Q: What does transition-state theory on r2SCAN+rVV10 give for tetrakis(dimethylamido)molybdenum adsorbed on amorphous WO3 surface bearing 4.1 OH groups per square nanometer, a model of the native oxide on W metal (1.46 nm² cell) (remark: not checked against measurements; one patch of a glass that a learned potential made)?
A: The Arrhenius activation energy of molecular desorption at 250 °C is 1.86 eV, the lg(A/s⁻¹) for desorption of the undissociated molecule, T = 250 °C is 21.2, the log10 of the rate constant for non-dissociative desorption in s⁻¹ at 150 °C is -1.0, the log10 of the rate constant for non-dissociative desorption in s⁻¹ at 250 °C is 3.3, the log10 of the rate constant for non-dissociative desorption in s⁻¹ at 350 °C is 6.1 and the log10 of the rate constant for non-dissociative desorption in s⁻¹ at 450 °C is 8.2.